DFT results

N4 Si3, recoiling Si atom, β-Si3N4 type, PKA coordinated by 4 N, 182-atom supercell, 0 K, recoil direction about 3° from [11-20] and 25° from the direction to a bonded neighbor, impact parameter 0.7 Å with the N atom 1.6 Å ahead by r2SCAN molecular dynamics (remark: not checked against measurements; from the kinematics of one head-on collision with a free atom) -> E_min of H ions to transfer E_d (any surviving defect) 280 eV, E_min of He ions to transfer E_d (any surviving defect) 85.6 eV, E_min of B ions to transfer E_d (any surviving defect) 46.6 eV, E_min of F ions to transfer E_d (any surviving defect) 38.8 eV, E_min of Ar ions to transfer E_d (any surviving defect) 38.6 eV, E_min of As ions to transfer E_d (any surviving defect) 47.1 eV
Al2 O3, recoiling Al atom, corundum, CN = 6 (O), 190 atoms, 0 K, PKA direction [1 -0.12 -0.88 -0.05], 38° off a PKA-to-ligand vector, impact parameter b = 0.8 Å to Al 2.7 Å ahead by r2SCAN molecular dynamics (remark: this method missed its lab check in oxides; from the kinematics of one head-on collision with a free atom) -> E_min of H ions to transfer E_d (any surviving defect) 558 eV, E_min of He ions to transfer E_d (any surviving defect) 172 eV, E_min of B ions to transfer E_d (any surviving defect) 94.9 eV, E_min of F ions to transfer E_d (any surviving defect) 79.9 eV, E_min of Ar ions to transfer E_d (any surviving defect) 80.5 eV, E_min of As ions to transfer E_d (any surviving defect) 99.5 eV